DFT results

[ωB97M-V//ωB97X-D3(BJ)] the gas-phase dissociative electron attachment e⁻ + SnH3(NHtBu) → SnH3⁻ + NHtBu (remark: not checked against measurements): reaction threshold energy from thermochemistry at 0 K = 1.02 eV
[detailed balance with unit sticking on RPBE//rev-vdW-DF2] C2H4 on the Si-terminated C49-TiSi2(021) surface (a < c < b) (remark: the same calculation in rev-vdW-DF2 missed its lab check on binding energies): log10(k_des/s⁻¹) at 200 °C = 11.9, log10(k_des/s⁻¹) at 300 °C = 12.7, log10(k_des/s⁻¹) at 400 °C = 13.3